Simulation summary

- CeRuAsO (100) (P4/nmm), d_slab = 4.1 Å: r2SCAN+SOC average DOS within approximately ±0.2 eV of the Fermi level 0.737 states/eV per atom, largest on-site spin moment 0.605 μ_B, maximum on-site orbital magnetic moment (absolute value) 0.172 μ_B